an O vacancy near the interface of amorphous HfO2 on amorphous In2O3, 5.4 Å into the amorphous HfO2 from interface 1, at a site bonded to 2 Hf by TASK (remark: one site in one model; one charge is only metastable; a nearby site is lower; a lower state of another sort isn't counted; not converged with the cell's size; a lower structure may be missing; the same calculation in HSE06 missed its lab check) => defect level (+2/+1) above EV of a-In2O3 3.36 eV, defect level (+2/0) above EV of a-In2O3 3.15 eV